Task: estimate the RPBE result for B interstitial solute at the (101) TB in MnP-type NiSi (area per solute atom of 1.01 nm²) (remark: not checked against measurements; the fracture surfaces are metastable).
Answer: free-surface minus interface segregation energy per solute atom (Rice-Wang, negative = embrittling), with the most stable site on either fracture surface -0.09 eV

Task: estimate the GGA-PBEsol result for As substituting for Si at the coincidence interface of C54 TiSi2(001) with bcc Ta(110) (interfacial solute concentration 1 atom per 1.18 nm², surface meshes matched 6:15, azimuthal rotation 10.7°, epitaxial strains in Ta of 1.6% and 0.2%, Miller indices for a < b < c) (remark: the same calculation in r2SCAN missed its lab check; an idealized interface, with no sites tried inside the Ta; the conductor would break within itself first).
Answer: change in ideal work of separation per segregant atom, Rice-Wang thermodynamic model, segregant on the TiSi₂ fracture surface (negative if embrittling) -0.53 eV

Task: estimate the r²SCAN result for fluorine at the Σ3 (111)[1-10] symmetric tilt grain boundary in fcc copper (area per solute atom of 0.66 nm²) (remark: only its sign was checked against measurements).
Answer: ΔW_sep per solute atom (Rice-Wang), as-cleaved solute site, negative for embrittlement -1.73 eV and segregation-induced change in ideal work of fracture per unit area, solute staying at its as-cleaved site -0.42 J m⁻²

Q: What does GGA-PBEsol give for Si at the Al site of the metastable Σ5 (310)[001] symmetric tilt boundary in θ-phase CuAl₂ (area per solute atom of 0.91 nm²) (remark: not checked against measurements)?
A: The free-surface minus interface segregation energy per solute atom (Rice-Wang, negative = embrittling), with the most stable site on either fracture surface is -0.10 eV.

Q: What does RPBE give for boron at the coincidence-lattice interface of rhodium (111) with the nitrogen-terminated (0001) face of WC-type TaN (Γ = 1/1.00 atoms/nm², 16:13 interface supercell, twisted by 13.9°, TaN lattice strained 1.5% and 1.5%) (remark: the same calculation in r2SCAN missed its lab check; an idealized interface, with no sites tried inside the TaN; the fracture surfaces are metastable)?
A: The change in ideal work of separation per segregant atom, Rice-Wang thermodynamic model, segregant on the Rh fracture surface (negative if embrittling) is -0.03 eV.

Task: estimate the GGA-PBEsol result for Mo substituting for Al at the Σ5 (210)[001] symmetric tilt grain boundary in L12 Al3Sc (one solute atom per 1.12 nm²) (remark: not checked against measurements).
Answer: free-surface minus interface segregation energy per solute atom (Rice-Wang, negative = embrittling), with the most stable site on either fracture surface 0.55 eV

Q: What does GGA-PBEsol give for Cl at the (11-21)[1-100] symmetric tilt grain boundary in hcp Ru (one solute atom per 0.84 nm²) (remark: only its sign in r2SCAN was checked against measurements)?
A: The ΔW_sep per solute atom (Rice-Wang), as-cleaved solute site, negative for embrittlement is -4.70 eV.

Q: What does GGA-PBEsol give for Mg at the Cu(111)/Ta₂N(0001) coincidence interface (trigonal Ta₂N, Ta-terminated) (Γ = 1/0.72 atoms/nm², 13:9 interface supercell, twisted by 13.9°, Ta₂N lattice strained -1.2% and -1.2%) (remark: the same calculation in r2SCAN missed its lab check; an idealized interface, with no sites tried inside the Ta2N; the conductor would break within itself first)?
A: The change in ideal work of separation per segregant atom, Rice-Wang thermodynamic model, segregant on the Cu fracture surface (negative if embrittling) is -0.49 eV.

Task: estimate the RPBE result for Cl at the coincidence interface of Ir(111) with Ti-terminated TiN(111) (one solute atom per 1.02 nm², matched at 16:13 surface cells, rotated by 13.9°, TiN strained by 0.8% and 0.8%) (remark: the same calculation in r2SCAN missed its lab check; an idealized interface, with no sites tried inside the TiN; the conductor would break within itself first).
Answer: change in ideal work of separation per segregant atom, Rice-Wang thermodynamic model, segregant on the TiN fracture surface (negative if embrittling) -6.54 eV

Q: What does GGA-PBEsol give for N at the coincidence interface between Rh(111) and N-terminated TiN(111) (Γ = 1/1.00 atoms/nm², 16:13 interface supercell, twisted by 13.9°, TiN lattice strained -0.4% and -0.4%) (remark: the same calculation in r2SCAN missed its lab check; an idealized interface, with no sites tried inside the TiN)?
A: The change in ideal work of separation per segregant atom, Rice-Wang thermodynamic model, segregant on the TiN fracture surface (negative if embrittling) is -1.10 eV.

Q: What does GGA-PBEsol give for W substituting for Al at the Σ3 (112)[1-10] symmetric tilt grain boundary in CsCl-type RhAl (one solute atom per 0.87 nm²) (remark: not checked against measurements)?
A: The free-surface minus interface segregation energy per solute atom (Rice-Wang, negative = embrittling), with the most stable site on either fracture surface is -0.53 eV.

Task: estimate the r²SCAN result for S at the Σ9 symmetric tilt grain boundary with [1-10] tilt axis and (114) habit plane in fcc Ir (area per solute atom of 1.25 nm²) (remark: only its sign was checked against measurements; the parted cell's thin grains changed as it relaxed).
Answer: free-surface minus interface segregation energy per solute atom (Rice-Wang, negative = embrittling), with the most stable site on either fracture surface -3.49 eV and change in work of separation per unit area (solute at its most stable site on either fracture surface) -0.45 J m⁻²